Task: estimate the harmonic transition-state theory on rev-vdW-DF2 result for the dissociation of adsorbed CH3OH into adsorbed CH3O and H on F-precovered Ir(211) (12.8 F atoms per nm²) (in-plane cell area 1.09 nm²) (remark: this method missed its lab check on clean surfaces' barriers; the barrier may be far too high, as the path may not begin at the reactant's lowest pose).
Answer: log₁₀ of the forward rate constant kf (s⁻¹) at 200 °C -5.0, log₁₀ of the forward rate constant kf (s⁻¹) at 300 °C -1.9 and log₁₀ of the forward rate constant kf (s⁻¹) at 400 °C 0.3

Q: What does harmonic transition-state theory on r2SCAN+rVV10//rev-vdW-DF2 give for the reaction SiH2F* → SiH2* + F* on Ni/Si-terminated NiSi(010) (axes b < a < c) (remark: the same calculation in rev-vdW-DF2 missed its lab check on barriers; a bond is so stretched that an adsorbate may be little more than its pieces)?
A: The log₁₀ of the forward rate constant kf (s⁻¹) at 200 °C is 8.6, the log₁₀ of the forward rate constant kf (s⁻¹) at 300 °C is 9.3 and the log₁₀ of the forward rate constant kf (s⁻¹) at 400 °C is 9.8.

Task: estimate the harmonic transition-state theory on rev-vdW-DF2 result for the surface reaction HCOOH_ads → HCO_ads + OH_ads over Pt(111) (remark: this method missed its lab check on barriers).
Answer: log₁₀ of the forward rate constant kf (s⁻¹) at 200 °C 3.3, log₁₀ of the forward rate constant kf (s⁻¹) at 300 °C 4.8, log₁₀ of the forward rate constant kf (s⁻¹) at 400 °C 5.8, log10 of the reverse rate constant in s⁻¹ at 300 °C, per site at unit coverages 10.0 and base-10 logarithm of the reactive sticking coefficient at 300 °C -6.5

Task: estimate the harmonic transition-state theory on r2SCAN+rVV10//rev-vdW-DF2 result for the reaction Cu(Me-amd)* → Cu* + Me-amd* on Al-terminated θ-CuAl2(001) precovered with 15.7 Al per nm² (1.46 nm² cell, Me-amd: N,N'-dimethylacetamidinate) (remark: the same calculation in rev-vdW-DF2 missed its lab check on clean surfaces' barriers; the surface itself rearranges; an adsorbed state may be short-lived; may be too fast, as any rise to the separated fragments isn't counted).
Answer: log₁₀ of the forward rate constant kf (s⁻¹) at 200 °C 7.2, log₁₀ of the forward rate constant kf (s⁻¹) at 300 °C 8.1 and log₁₀ of the forward rate constant kf (s⁻¹) at 400 °C 8.8

Task: estimate the harmonic transition-state theory on rev-vdW-DF2 result for HCO(ads) → CO(ads) + H(ads) on Al-terminated NiAl(100) (remark: this method missed its lab check on barriers).
Answer: log₁₀ of the forward rate constant kf (s⁻¹) at 200 °C -4.8, log₁₀ of the forward rate constant kf (s⁻¹) at 300 °C -1.6, log₁₀ of the forward rate constant kf (s⁻¹) at 400 °C 0.7 and log10 of the reverse rate constant in s⁻¹ at 300 °C, per site at unit coverages 1.9

Q: What does harmonic transition-state theory on rev-vdW-DF2 give for the elementary reaction WOF4* → WF4* + O* on Si-terminated WSi2(112) (tetragonal phase) at a preadsorbed Si coverage of 14.5 nm⁻² (in-plane cell area 1.24 nm²) (remark: this method missed its lab check on clean surfaces' barriers; an adsorbed state may be short-lived; the search may have missed a lower arrangement of the layer; only an estimate, as no saddle converged; may be too fast, as any rise to the separated fragments isn't counted)?
A: The log₁₀ of the forward rate constant kf (s⁻¹) at 200 °C is 7.1, the log₁₀ of the forward rate constant kf (s⁻¹) at 300 °C is 7.9 and the log₁₀ of the forward rate constant kf (s⁻¹) at 400 °C is 8.5.

Task: estimate the harmonic transition-state theory on RPBE//rev-vdW-DF2 result for the elementary step RhCl(CO)2* → Rh(CO)2* + Cl* on Cl-covered Rh(211) with 5.6 preadsorbed Cl atoms per nm² (in-plane cell area 1.07 nm²) (remark: the layer rearranges into a higher form than its reference, and a lower one may exist; no saddle, and the path may rise further; may be too fast, as any rise to the separated fragments isn't counted).
Answer: log₁₀ of the forward rate constant kf (s⁻¹) at 200 °C 9.5, log₁₀ of the forward rate constant kf (s⁻¹) at 300 °C 10.1 and log₁₀ of the forward rate constant kf (s⁻¹) at 400 °C 10.4

Task: estimate the harmonic transition-state theory on rev-vdW-DF2 result for the reaction MoCl4* + Si* → MoCl3* + SiCl* on Si-terminated Mo3Si(110) precovered with 8.9 Si per nm² (1.35 nm² cell) (remark: this method missed its lab check on clean surfaces' barriers; may be too fast, as any rise to the separated fragments isn't counted).
Answer: log10 of the forward rate constant in s⁻¹ at 200 °C, per site at unit coverages 6.6, log10 of the forward rate constant in s⁻¹ at 300 °C, per site at unit coverages 7.7 and log10 of the forward rate constant in s⁻¹ at 400 °C, per site at unit coverages 8.5

Task: estimate the harmonic transition-state theory on r2SCAN+rVV10//rev-vdW-DF2 result for Ir(CO)* → Ir* + CO* on the Si-terminated IrSi(011) surface (b < a < c setting) with 15.3 Si nm⁻² preadsorbed (in-plane cell area 1.57 nm²) (remark: the same calculation in rev-vdW-DF2 missed its lab check on clean surfaces' barriers; the surface itself rearranges; the layer rearranges into a lower form than its reference; an adsorbed state may be short-lived; the barrier may be far too high, as the path may not begin at the reactant's lowest pose; the layer is metastable; only an estimate, as no saddle converged).
Answer: log₁₀ of the forward rate constant kf (s⁻¹) at 200 °C 6.6, log₁₀ of the forward rate constant kf (s⁻¹) at 300 °C 7.7 and log₁₀ of the forward rate constant kf (s⁻¹) at 400 °C 8.4

Q: What does harmonic transition-state theory on optB88-vdW//rev-vdW-DF2 give for the reaction Hf(CpH)(NH2)Cl2* → Hf(CpH)Cl2* + NH2* on Hf/N-terminated HfN(100) (remark: the same calculation in rev-vdW-DF2 missed its lab check on barriers)?
A: The log₁₀ of the forward rate constant kf (s⁻¹) at 200 °C is 5.0, the log₁₀ of the forward rate constant kf (s⁻¹) at 300 °C is 6.4, the log₁₀ of the forward rate constant kf (s⁻¹) at 400 °C is 7.4 and the log10 of the reverse rate constant in s⁻¹ at 300 °C, per site at unit coverages is 10.2.

Task: estimate the harmonic transition-state theory on optB88-vdW//rev-vdW-DF2 result for the reaction TiCpCl2* → TiCpCl* + Cl* on Si/Ti-terminated Ti5Si3(0001) (remark: the same calculation in rev-vdW-DF2 missed its lab check on barriers; the program warned about an electronic state; an adsorbate's ring lies on the surface, and has nearly left its metal).
Answer: log₁₀ of the forward rate constant kf (s⁻¹) at 200 °C 9.1, log₁₀ of the forward rate constant kf (s⁻¹) at 300 °C 9.8 and log₁₀ of the forward rate constant kf (s⁻¹) at 400 °C 10.2

Task: estimate the harmonic transition-state theory on r2SCAN+rVV10//rev-vdW-DF2 result for the loss of one H atom from adsorbed (CH3)2NNH2 to the Ru(0001) surface, leaving CH3N(CH2)NH2* and H*, at a CO precoverage of 9.8 per nm² (in-plane cell area 1.02 nm²) (remark: the same calculation in rev-vdW-DF2 missed its lab check on clean surfaces' barriers; the layer rearranges into a higher form than its reference, and a lower one may exist; may be too fast, as any rise to the separated fragments isn't counted).
Answer: log₁₀ of the forward rate constant kf (s⁻¹) at 200 °C 6.9, log₁₀ of the forward rate constant kf (s⁻¹) at 300 °C 8.0 and log₁₀ of the forward rate constant kf (s⁻¹) at 400 °C 8.7

Task: estimate the harmonic transition-state theory on optB88-vdW//rev-vdW-DF2 result for the reaction ZrCpCl2* → ZrCl2* + (Cp)* on Al-terminated D023-ZrAl3(110) (remark: the same calculation in rev-vdW-DF2 missed its lab check on barriers; only an estimate, as no saddle converged).
Answer: log₁₀ of the forward rate constant kf (s⁻¹) at 200 °C -2.6, log₁₀ of the forward rate constant kf (s⁻¹) at 300 °C 0.3, log₁₀ of the forward rate constant kf (s⁻¹) at 400 °C 2.3 and log10 of the reverse rate constant in s⁻¹ at 300 °C, per site at unit coverages 5.7

Q: What does harmonic transition-state theory on r2SCAN+rVV10//rev-vdW-DF2 give for Al(CH3CH(CH2)CH3)3(ad) + RuF5(ad) → Al(CH3CH(CH2)CH3)3F(ad) + RuF4(ad) on RuAl(110) (Al/Ru-terminated) (remark: the same calculation in rev-vdW-DF2 missed its lab check on barriers; close to its periodic image, so may depend on the cell's size; the slab's lower magnetic state isn't used; further bonds break past the saddle)?
A: The log10 of the forward rate constant in s⁻¹ at 200 °C, per site at unit coverages is 8.0, the log10 of the forward rate constant in s⁻¹ at 300 °C, per site at unit coverages is 8.7 and the log10 of the forward rate constant in s⁻¹ at 400 °C, per site at unit coverages is 9.2.

Task: estimate the harmonic transition-state theory on rev-vdW-DF2 result for the reaction TaCp2* + H* → Ta(Cp)* + CpH* on N-terminated ε-TaN(10-11) (remark: this method missed its lab check on barriers; the barrier may be far too high, as the path may not begin at the reactant's lowest pose).
Answer: log10 of the forward rate constant in s⁻¹ at 200 °C, per site at unit coverages -19.3, log10 of the forward rate constant in s⁻¹ at 300 °C, per site at unit coverages -13.4, log10 of the forward rate constant in s⁻¹ at 400 °C, per site at unit coverages -9.2 and log10 of the reverse rate constant in s⁻¹ at 300 °C, per site at unit coverages -9.7

Q: What does harmonic transition-state theory on optB88-vdW//rev-vdW-DF2 give for the dissociation of SiBr2CH3* into SiBrCH3* and Br* on Si-terminated hexagonal MoSi2(10-11) (remark: the same calculation in rev-vdW-DF2 missed its lab check on barriers; no saddle, as the path falls straight to the products)?
A: The log₁₀ of the forward rate constant kf (s⁻¹) at 200 °C is 11.3, the log₁₀ of the forward rate constant kf (s⁻¹) at 300 °C is 11.5 and the log₁₀ of the forward rate constant kf (s⁻¹) at 400 °C is 11.6.